DFT results

crystal; symmetry; system; method; result
BaMgO2; P4/nmm; -; DFT (PBEsol); "min. optical phonon freq. at Γ (imag. as negative) 80.16 cm⁻¹; mean high-frequency relative permittivity 4.026; n_avg (long-wavelength limit, mean over directions) 2.006; double refraction (ne − no) 0.069"
Al3Y; Pm-3m; on the lattice of Mg3Y; WC; min. optical phonon freq. at Γ (imag. as negative) 65.57 cm⁻¹
TiMoN; P4/nmm; lattice fixed to that of HfMoN; DFT (PBEsol); min. optical phonon freq. at Γ (imag. as negative) 131.8 cm⁻¹
AcAgOSe; P4/nmm; (110)-plane biaxial strain: +1.5%; DFT (r2SCAN); "min. optical phonon freq. at Γ (imag. as negative) 36.19 cm⁻¹; mean high-frequency relative permittivity 6.314; n_avg (long-wavelength limit, mean over directions) 2.513"
Nb5Al; Cmmm; -; DFT (PBEsol); min. optical phonon freq. at Γ (imag. as negative) 105.4 cm⁻¹
ordered MgS0.25Se0.75; R3m; -; DFT (r2SCAN); min. optical phonon freq. at Γ (imag. as negative) 44.68 cm⁻¹
Sc2RuIn; P4/mmm; at 3 GPa; PET-OMAD-S (machine-learned potential); min. optical phonon freq. at Γ (imag. as negative) 119.0 cm⁻¹
zinc-blende CdSe; F-43m; +3% uniaxial strain along [110]; N12; min. optical phonon freq. at Γ (imag. as negative) 156.3 cm⁻¹
Ga3SbTe2; P-3m1; -; PET-OMat-S (machine-learned potential); min. optical phonon freq. at Γ (imag. as negative) 46.22 cm⁻¹
Cu2CrS4; P-42m; -; r2SCAN+rVV10; min. optical phonon freq. at Γ (imag. as negative) 96.82 cm⁻¹
ordered Zn0.75Cd0.25Te; Amm2; -; SevenNet-l3i5 (machine-learned potential); min. optical phonon freq. at Γ (imag. as negative) 17.37 cm⁻¹
Cd6Se4TeS; Cm; -; Stillinger-Weber (force field); min. optical phonon freq. at Γ (imag. as negative) 58.31 cm⁻¹